Calculated properties

1. gaseous MoCl4(OiPr)⁺, singlet, cation of: tetrachloro(isopropoxo)molybdenum: ωB97X-D3(BJ) (remark: the ion is at best metastable) zero point energy (ZPE) 2.867 eV
2. the aqueous cleavage of the Sn-O bond of Sn(CH3)(OH)2-OSn(OH)2CH3 (a cluster model of a tin-oxo resist) by water (helped by NH3), 3 further explicit waters, etchant at 1 mol/L, hydrolysis: PBE0-D3(BJ)/SMD//B3LYP-D4 (remark: this method missed its lab check; the change with temperature is unreliable; rough, as its top isn't a saddle; the metal has fewer neighbors than in many solids, so may react far more easily than its film; the metal may hold too few waters; ωB97M-V's barriers on metals are below measured ones; forms with a further bridge, which can be much lower, were left out) log10 k (Eyring, per bond, k in s⁻¹, 80 °C, 1 M etchant) 9.8
3. zinc-blende Si0.5Ge0.5, silicon monovacancy (V(Si)), ordered alloy, total magnetic moment 3 μB for q = -1 and 2 μB for q = -2: HSE06 + one-dimensional multiphonon theory (remark: the spin is unsure; from an extrapolated curve; other routes probably dominate; such values missed their lab check badly, and real capture can be far faster) hole trapping cross-section at 300 K, direct multiphonon mechanism, trap charge -2 before capture 6.7e-22 cm², hole trapping cross-section at 450 K, direct multiphonon mechanism, trap charge -2 before capture 1.3e-19 cm², direct multiphonon rate coefficient for hole capture at T = 300 K into the defect with initial charge q = -2 1.2e-14 cm³/s, local Arrhenius activation energy of the cross-section for capturing a hole at charge -2, near 300 K 0.37 eV
4. Nb(110) bearing 7.3 terrace F per nm², etch step *NbOF2 + *F → NbOF3(g) (the Nb is an adatom, and takes F from the terrace), in-plane supercell area: 1.23 nm2: RPBE//r²SCAN+rVV10 (remark: not checked against measurements) reaction energy to the separated products 1.30 eV, energy of reaction to the adsorbed products, desorption energy not included 0.30 eV, E_des(product) 1.01 eV, reaction energy to the adsorbed product in its most stable configuration found -0.04 eV, negative of the adsorption energy of the gaseous product in its most stable adsorbed form found 1.35 eV
5. clean CoSi2(111) surface with Si–Co–Si trilayer termination, surface Co atom (bonded to 7 Si, and to Mg of the adsorbate; 0.6 Å below the adsorbate-free surface's top heavy atom) beside intact adsorbed MgCp2, adsorption density 0.91 nm⁻²: r²SCAN ΔSCF on r²SCAN+rVV10 geometries (remark: its lab check passed, but had no case like this; partly dissociated, with a bond stretched by over 18%; its calibration, in a metal, may not carry over) Fermi-referenced Co 2p3/2 XPS binding energy calibrated to a single measured peak 778.53 eV
6. bare NiAl(110) surface, surface Al atom (bonded to 6 Ni and 2 Al, and to 2 F and N of the adsorbate; 0.4 Å above the adsorbate-free surface's top heavy atom) beside reacted NF3 (split into N (on Al and Ni) and 3 × F (on Al)), adsorption density 1.08 nm⁻²: RPBE ΔSCF on r²SCAN+rVV10 geometries (remark: its lab check passed, but had no case like this; its calibration, in a metal, may not carry over; other products may be lower) Fermi-referenced Al 2p3/2 XPS binding energy calibrated to a single measured peak 74.03 eV
7. cubic YMgCu4 [F-43m, cubic], (111) surface orientation, [10-1] transport direction, no grain boundaries, purely diffuse surface scattering: r²SCAN + a Boltzmann size-effect model (remark: not checked against measurements; its bulk resistivity comes from a calculation that missed its lab check) line resistivity at 295 K (5 nm CD, aspect ratio 1) 38.1 uOhm cm, line resistivity at 295 K (10 nm CD, aspect ratio 1) 25.6 uOhm cm, line resistivity at 295 K (20 nm CD, aspect ratio 1) 19.3 uOhm cm
8. ligand-exchange intermediate for ZrF4(g) + AlCl3(g) → ZrClF3(g) + AlCl2F(g), in the singlet state, with the new bonds and those yet to be cleaved: ωB97X-D3(BJ) Al–F separation for the bond created by the reaction 1.76 Å, Mayer bond index of the Al-F bond that the reaction creates 0.70
9. GaN(0001) with co-adsorbed H on surrounding sites, reaction SiH2(g) + NH2* → NH(SiH3)* (insertion in a surface bond) at a surface Ga atom, H-covered to 0.75 monolayer, next to an H-covered Ga, 1.05 nm² periodic surface cell: transition-state theory on HSE06-D3(BJ)//r²SCAN+rVV10 (remark: not checked against measurements; a higher saddle may lie on the way; the surface rearranged as it relaxed) log10 of the rate coefficient in s⁻¹ for crossing the barrier out of the adsorbed state at 700 °C -2.9, log10 of the rate coefficient in s⁻¹ for crossing the barrier out of the adsorbed state at 900 °C 0.0, log10 of the rate coefficient in s⁻¹ for crossing the barrier out of the adsorbed state at 1100 °C 2.1
10. clean Rh(111), surface Rh atom (bonded to H and 9 Rh, and to Si of the adsorbate; 0.1 Å above the adsorbate-free surface's top heavy atom; one of 2 alike) beside reacted SiH3 (split into SiH (on Rh) and 2 × H (on Rh)), adsorption density 1.01 nm⁻²: r²SCAN on r²SCAN+rVV10 geometries (remark: other products may be lower) Rh Bader charge (ground state) -0.32 e, QTAIM charge of Rh in the presence of the core hole, including the hole's charge -0.36 e
11. 3C-SiC (space group F-43m) doped with 3.0×10²¹ cm⁻³ Te occupying 6.25% of the Si sites, without spin-orbit coupling, periodic arrangement of neutral dopant atoms, undoped bulk r2SCAN cell dimensions: TASK on r²SCAN geometries (remark: the same calculation in HSE06 missed its lab check) calculated carrier-induced bandgap shift at matched electron density (undoped host, uniform neutralising background) -0.166 eV, m*_opt (undoped host + jellium, same electron concentration) 0.426 mₑ, unscreened plasma energy ħω_p of the undoped host at the same electron density in jellium 4.43 eV
12. L12 TiIr3 [Pm-3m]: r²SCAN + SOC (remark: not checked against measurements) electron-phonon coupling constant λ 0.409, λtr 0.414, Allen-Dynes logarithmic average phonon frequency 17.6 meV